| crystal | space group | case | method | remark | result | experiment |
|---|---|---|---|---|---|---|
| CoTa | Cmcm | (110)-oriented surface, film 12.7 angstroms in thickness | vdW-DF2 | - | calculated VBM–CBM gap 0.0 eV | - |
| Ca2RuH6 | Fm-3m | - | r2SCAN | - | polycrystalline longitudinal sound velocity 6.030 km s⁻¹; aggregate shear-wave velocity V_S 3.668 km s⁻¹; Debye temperature (elastic) 553.9 K | - |
| delafossite LaCuO2 | R-3m | Be substituting for Cu, 25% Be | r2SCAN | - | cell length a 3.900 Å; lattice parameter c 16.24 Å; ⟨d_NN⟩ (dopant site, 2-fold coordination) 1.460 Å; relative change in volume per atom -1.470 % | - |
| In3Sc4YN8 | Pm | neutral V_N (site 2 of 8), cell size N_atoms = 32 | r2SCAN | doubtful: the moment doesn't fit the electron count, so bands are partly filled on this k-mesh | total spin magnetic moment of the cell 0.721 μ_B; max. atomic spin moment m_s 0.074 μ_B | - |
| γ′-GaSe | R-3m | - | HSE06+D3 | - | calculated VBM–CBM gap 1.8 eV | GaSe (layered): band gap 2.05 eV (300 K, direct) |
| Ir2Ru7Nb3 | P-4m2 | neutral V_Ru (site 4 of 4), cell size N_atoms = 48 | r2SCAN | - | average DOS within approximately ±0.4 eV of the Fermi level 0.936 states/eV per atom | - |
| Hf3Ni2Si3Ge | Cm | - | PBEsol | - | average DOS within approximately ±0.4 eV of the Fermi level 0.359 states/eV per atom; enthalpy of mixing ΔH_mix from the C2/m end members Hf3Ni2Si4 and Hf3Ni2Ge4 -3.990 meV/atom | - |
| SnTiO4 | I41md | - | rigid-ion Morse (force field) | - | volume per atom 11 Å³ per atom | - |